DFT results

With B2GP-PLYP-D3(BJ)//ωB97X-D3(BJ), we obtain for the gas-phase dissociative ionization e⁻ + SnPhCl3 → SnPhCl2⁺ + Cl + 2 e⁻ (remark: not checked against measurements) a thermochemical threshold at 0 K of 11.08 eV.

With transition-state theory on rev-vdW-DF2//r²SCAN+rVV10, we obtain for hexafluoroacetylacetone (enol) adsorbed on amorphous Al2O3 with 7.2 OH per nm² (1.11 nm² cell) (remark: not checked against measurements; one patch of a glass that a learned potential made; the slab has a lower form) an Arrhenius activation energy of molecular desorption at 250 °C of 1.11 eV, a lg(k_des/s⁻¹), molecular desorption, T = 150 °C of 5.7, a lg(k_des/s⁻¹), molecular desorption, T = 250 °C of 8.3, a lg(k_des/s⁻¹), molecular desorption, T = 350 °C of 10.0 and a lg(k_des/s⁻¹), molecular desorption, T = 450 °C of 11.2.